* wurtzite AlN in P63mc, As on Al's site, charge -2, As relaxed off the site: PBEsol (remark: from a small supercell, whose images affect the defect strongly) interatomic distance from As to each of its 2 nearest N among the neighbours of As and of its original site 2.01 angstrom, As–N stretching force constant for the 2 nearest N atoms among the neighbors of As and of its initial site 7.6 eV/Å², interatomic distance from As to its 3rd nearest N among the neighbours of As and of its original site 2.48 angstrom, As–N stretching force constant for the 3rd nearest N among the neighbors of As and of its initial site 1.2 eV/Å², interatomic distance between As and the 4th nearest of the nitrogen atoms neighboring it or its starting position 2.82 angstrom, longitudinal spring constant between arsenic and its 4th nearest nitrogen atom among the neighbors of its relaxed and initial positions 2.1 eV/Å²